Simulation summary

- oxygen vacancy (V_O) close to the interface of indium-terminated InP(001) with Al2O3, 5.8 Å into the amorphous Al2O3 from interface 1, the upper cation-terminated (001) face of InP against Al2O3, at a site bonded to 3 Al: TASK (remark: one site in one model; a metastable level in HSE06; the same calculation in HSE06 missed its lab check) (+1/0) charge transition level above the VBM of InP 1.68 eV